DFT results

A Br atom (bonded to Ti, and to 2 Cu of the surface; one of 2 alike) of intact adsorbed TiBr4 on bare Cu(111) (coverage 1.14 per nm²) was studied in PBEsol ΔSCF on r2SCAN+rVV10 geometries (remark: its lab check passed, but had no case like this), where its Fermi-referenced Br 3d5/2 XPS binding energy calibrated to a single measured peak equals 69.07 eV.